First-principles data

According to r2SCAN, Cs4Se2TeS3 [Cc] (P1 order with 62% unlike pairs) has a volume of 38.3 A^3/atom. At the r2SCAN level, BaSrZr2O6 [Imm2] shows a volume of 14.4 A^3/atom. According to r2SCAN, Ge4 Nb4 Ta1 Ti1 [P4/m] (+0.75% equibiaxial strain in (110)) has a volume of 16.7 A^3/atom. At the PBEsol level, Al2 Ge1 Mn1 O6 [R3] shows a volume of 9.4 A^3/atom.